Computed values

LaNiO3 in R-3c, #167, substitutional Pb impurity at the Ni site (Pb_{Ni}), 1-in-8 replacement
functional: r2SCAN+rVV10
average DOS within approximately ±0.4 eV of the Fermi level: 0.245 states/eV per atom

FeCo4Ni4 in I4/mmm
functional: PBEsol
average DOS within approximately ±0.2 eV of the Fermi level: 1.021 states/eV per atom
spin polarisation near the Fermi level: -67.28 %
polycrystalline shear modulus in the Voigt-Reuss-Hill approximation: 110.1 GPa
VRH Young's modulus: 284.9 GPa
C11: 412.8 GPa
C12: 90.56 GPa

TiIr4Zn2Ga in P4/mmm, #123, substitutional Mg impurity at the Ti site (Mg_{Ti}), 1-in-4 replacement
functional: vdW-DF2
energy of substitution: 1.31 eV

Sr2Mg2GaSn in P2_1/m, #11
functional: PET-OMAD-S (machine-learned potential)
Debye temperature from elastic constants: 241.7 K

Hf3PdNi2Al3(10-10) slab in P-62m, #189, 12.0 Å thick
functional: HSE06
computed band gap: 0.00 eV

TiZrTaSe6 in R3, #146, two-dimensional structure, N = 2 layers
functional: r2SCAN+D3(BJ)
average DOS within approximately ±0.2 eV of the Fermi level: 0.436 states/eV per atom

CaIrZn2 in Cmcm, #63
functional: r²SCAN
ρ: 7.959 g/cm3
average nearest-neighbor distance: 2.637 angstrom
unit cell dimension a: 4.171 angstrom
lattice constant b: 10.25 angstrom
c: 7.087 angstrom
mean Ir–neighbor distance (9 nearest neighbors): 2.704 angstrom

HfZrMnSi2 in C2/m, #12
functional: r²SCAN
formation energy from the elements: -0.72 eV atom⁻¹